First-principles data

Formula & System & Functional & Remark & Result \\
\hline
H-terminated Ge(100)-(2×1) (one H per dimer atom) & N atom (in C4H13N2Si; bonded to 2 C and Si; one of 2 alike) of the adsorbed product of the step Ge-H* + SiH(NMe2)3 → Ge-SiH(NMe2)2* + HNMe2, at a coverage of 0.78/nm² & r2SCAN+rVV10 & the product may have lower forms & d(N–C) 1.45 Å; d(N–Si) 1.72 Å; height along the surface normal, measured from the adsorbate-free slab's topmost heavy atom 2.7 Å \\
NiSi(010) (clean surface, Pnma indexing, b = shortest axis) & N atom (bonded to 2 C and Hf) of intact adsorbed Hf(NEtMe)4, at a coverage of 0.44/nm² & r2SCAN+rVV10 & the thin slab distorts; the surface is metastable, as it has a lower form & d(N–C) 1.46 Å; d(N–Hf) 2.06 Å; height along the surface normal, measured from the adsorbate-free slab's topmost heavy atom 4.3 Å \\